Simulation summary

scandium trialuminide (Pm3̄m, #221), Cu3Au-type (L1_2), tensile loading in the [221] direction, zero transverse and shear stresses | RPBE | true tensile stress (at 15% tensile strain): 9.98 GPa | true tensile stress (at 17.5% tensile strain): 10.3 GPa | true tensile stress (at 20% tensile strain): 10.2 GPa | true tensile stress (at 22.5% tensile strain): 3.22 GPa
Be at the Cu(111)/Ru(0001) coincidence interface, solute coverage 1 atom per 0.72 nm², 13:12 coincidence cell, 16.1° rotation, Ru strained -2.7% and -2.7% | PBEsol (remark: not checked against measurements; an idealized interface, with no sites tried inside the Ru) | segregation energy from a substitutional site in bulk Cu (negative if bound) (most stable site): -0.26 eV
a-La₂Si₂O₇, reaction Si-O + HCl → Si-Cl + H-O of one molecule with one Si-O bond, at one 1.63 Å bond picked for a low product, with the attacked Si bonded to 4 O, and the leaving O to 1 Si and 3 La at angles of 86°, 89° and 155° to the bond | PBE0-D3(BJ) on r2SCAN+rVV10 geometries (remark: a learned potential made the glass) | calculated gap of the cell at Γ (before the molecule comes): 6.68 eV
splitting of chemisorbed CH₄ into adsorbed CH₃ and a hydrogen adatom on Al-terminated Ni₂Al₃(101̄1) | rev-vdW-DF2 (remark: not checked against measurements) | reaction energy (each species adsorbed separately): -0.47 eV
monoclinic ZrO2 (P21/c), Be on Zr's site, charge -1, spin 1/2, about C1 symmetry, nucleus: Zr with 7 O at 2.05 to 2.21 Å, 2.2 Å from the atom with the most spin | HSE06 (remark: this charge is never the stable one) | quadrupole coupling eQVzz/h of ⁹¹Zr: -29.8 MHz | field-gradient asymmetry η: 0.85 | net spin on the atom (in its Voronoi cell): -0.016 electrons | net s spin on the atom (in its PAW sphere): -0.003 electrons | net p spin on the atom (in its PAW sphere): -0.001 electrons | net d spin on the atom (in its PAW sphere): -0.012 electrons
amorphous gallium-zinc oxide (1:5 Ga:Zn), H atom (neighbours Zn at 1.64 Å (which has 2 O), Zn at 2.25 Å (4 O); nearest O at 2.83 and 2.85 Å) at an O vacancy holding one H (charge 0; as H on metal; the missing O was bonded to 4 Zn; nearest metals Zn at 1.9 Å, Zn at 2.0 Å, Zn at 2.1 Å, Zn at 2.4 Å and Zn at 3.6 Å) | LAK on r2SCAN geometries (remark: a learned potential made the glass; this form is never the stable one in HSE06) | net s spin on the atom (in its PAW sphere): 0.021 electrons
perovskite CaTiO₃ with 4 Ca replaced by Sr and 4 Ti by Zr in a supercell of 8 formula units, single quasirandom supercell with P1 symmetry at zero stress | DD-PBE0 on r2SCAN+rVV10 geometries (remark: not checked against measurements) | calculated band gap: 4.51 eV
amorphous indium-gallium oxide (2:1 In:Ga), O atom (bonded to 2 In and 1 Ga at 1.84 to 2.14 Å), pristine structure from quench run 7 | HSE06 on r2SCAN geometries (remark: such values missed their lab check; a learned potential made the glass) | quadrupole coupling C_Q of ¹⁷O: 5.84 MHz
oxidative addition reaction RhCl(PF₃) + CH₃OH → RhH(CH₃O)Cl(PF₃) in the gas phase | ωB97X-D3(BJ) | Hirshfeld charge on the Rh in the first reactant: 0.35 e | O-H distance (reacting bond in the second reactant): 0.96 Å | O-H Mayer bond order (reacting bond in the second reactant): 0.98 | Hirshfeld charge on the O in the second reactant: -0.26 e
free-standing wz-ZnO(101̄0) (bulk space group P6_3mc, thickness of 6 cation layers), 2 × 1 lateral supercell, no passivation, Ga_Zn ×1 and N_O ×1 per 34 Å² cell, dopants in the second cation plane | r2SCAN+rVV10 (remark: not checked against measurements) | shortest distance from Ga to N: 1.86 Å | mean change in the bond vectors far from the dopants: 0.01 Å
Zn₃MgSe₄ (P4̄3m, #215), gallium on the magnesium site, alloy with ordered site occupancies | DD-RSH-CAM (remark: a lower state may be missing; a charge may not be stable; a further charge may be stable; this method missed its lab check) | highest stable charge: 1 e | lowest stable charge: -1 e
amorphous gallium-zinc oxide (1:1 Ga:Zn), O atom (bonded to 2 Ga and 1 Zn; 3.48 Å from the defect) at an O vacancy holding one H (charge +1; as H on metal; the missing O was bonded to 2 Ga and 1 Zn; nearest metals Ga at 1.8 Å, Ga at 2.7 Å, Zn at 3.0 Å, Zn at 3.5 Å and Ga at 3.6 Å) | r2SCAN (remark: such values missed their lab check; a learned potential made the glass) | quadrupole coupling C_Q of ¹⁷O: 5.32 MHz | field-gradient asymmetry η: 0.68
interstitial H near the interface of amorphous HfO2 on amorphous InGaZn4O7, 5.8 Å into the amorphous HfO2 from interface 2, bonded to 1 O at charge +1, bonded to 2 Hf at charge -1, Fermi level at the VBM of amorphous InGaZn4O7, against H2 molecules | HISS (remark: one site in one model; its depth differs with its charge; not checked against measurements) | formation energy (charge -1): 5.14 eV
ligand redistribution InF₃(g) + TiCl₄(g) → InClF₂(g) + TiCl₃F(g) | ωB97M-V//ωB97X-D3(BJ) (remark: not checked against measurements) | reaction enthalpy at 298 K: -88.3 kJ/mol | Gibbs energy of reaction at 100 °C and 1 bar: -95.6 kJ/mol | Gibbs energy of reaction at 200 °C and 1 bar: -97.6 kJ/mol | Gibbs energy of reaction at 300 °C and 1 bar: -99.6 kJ/mol | Gibbs energy of reaction at 400 °C and 1 bar: -101.6 kJ/mol
gaseous SbI, name: antimony monoiodide | binary-encounter-Bethe (BEB) theory on G0W0 levels//ωB97X-D3(BJ) (remark: not checked against measurements) | electron-impact ionization rate coefficient (Maxwellian electrons, kT = 2 eV): 9.6e-16 m³/s | electron-impact ionization rate coefficient (Maxwellian electrons, kT = 3 eV): 5.8e-15 m³/s | electron-impact ionization rate coefficient (Maxwellian electrons, kT = 5 eV): 2.9e-14 m³/s | electron-impact ionization rate coefficient (Maxwellian electrons, kT = 10 eV): 1.1e-13 m³/s
the second transition state in the aqueous cleavage of the Si-N bond of Si(CH3)2(NH2)-NHSiH3 (a cluster model of SiCN) by two HF, 3 further explicit waters, etchant at 1 mol/L, its parts already together, associative path; at this point: 2 H transfers | B3LYP-D4/C-PCM | Si-N distance (bond to the leaving group): 1.808 Å | magnitude of the imaginary frequency: 746 cm-1
Si diffusion along the Σ11 (113)[1-10] symmetric tilt grain boundary in bcc Mo | PBEsol (remark: the same calculation in r2SCAN missed its lab check) | activation energy including any defect formation (along [1-10]): 1.85 eV | activation energy including any defect formation (along [33-2]): 3.23 eV | activation energy in the easiest direction minus the bulk's: -2.22 eV | activation energy in the easiest direction minus the bulk's, plus the segregation energy: -3.46 eV
4-atom cobalt cluster on the bare (110) surface of rutile TiO₂, non-reacted adsorption configuration | PBEsol (remark: the same calculation in r2SCAN+rVV10 missed its lab check; depends on the slab's thickness) | energy of the heaped or upright form less the flat-lying form: -0.38 eV
O₂ on the hfac-covered Rh(211) surface (1.7 hfac nm⁻²), 1.78 nm² cell, hfac: hexafluoroacetylacetonate | rev-vdW-DF2 (remark: this method missed its lab check on clean surfaces; an adsorbed state may be short-lived; it may split as it lands; the layer has a lower arrangement that the search missed; the search may have missed a lower arrangement of the layer; the clean surface's cell may differ in width) | change in adsorption energy from the clean surface (positive if weaker): 0.19 eV
the gas-phase dissociative ionization e⁻ + SbH(tBu)2 → SbH(tBu) + tBu⁺ + 2 e⁻ | ωB97M-V//ωB97X-D3(BJ) (remark: not checked against measurements) | thermochemical threshold energy at 0 K: 8.64 eV
otherwise clean GaAs(111)A-2×2, reaction AsH2C(CH3)3(g) + CH3* → AsHC(CH3)3* + CH4(g) (exchange with a surface group; the molecule's H atom bonds to the surface group's C atom, and the rest of the molecule stays on the surface) at a surface Ga atom, H adsorbed on a neighbouring As atom, 1.66 nm² slab cell | r2SCAN+rVV10 | H-C distance at the transition state (a bond that the reaction forms): 1.44 Å | As-H distance at the transition state (a bond that the reaction breaks): 1.84 Å | Ga-C distance at the transition state (a bond that the reaction breaks): 2.20 Å | lower bound on the transition state's imaginary frequency: 1159 cm-1
fcc Cu Σ17(410)[001] STGB with a solute Au atom, area per solute atom of 0.79 nm² | PBEsol (remark: the same calculation in r2SCAN missed its lab check) | segregation energy from a substitutional site in bulk Cu (negative if bound) (most stable site): -0.74 eV
gaseous InF2(OH), name: difluoro(hydroxo)indium | binary-encounter-Bethe (BEB) theory on G0W0 levels//ωB97X-D3(BJ) (remark: this method missed its lab check) | peak total electron-impact ionization cross section: 8.35 Å²
indium(III) phosphide (F4̄3m, #216), recoiling P atom, E_recoil = 10.9 eV, single run, T = 0 K, N = 144 atoms, CN = 4 (In), PKA direction [0.75 0.4 1], 54° off the PKA→In bond vector, impact parameter b = 1.4 Å to P 3.9 Å ahead | r2SCAN molecular dynamics (remark: may be off, as a trajectory didn't conserve energy well) | distance of the struck atom from its site (at 4.05 fs): 0.33 Å | distance of the struck atom from its site (at 5.44 fs): 0.44 Å | distance of the struck atom from its site (at 8.3 fs): 0.67 Å | distance of the struck atom from its site (at 11.28 fs): 0.89 Å | distance of the struck atom from its site (at 17.62 fs): 1.33 Å | distance of the struck atom from its site (at 26.07 fs): 1.88 Å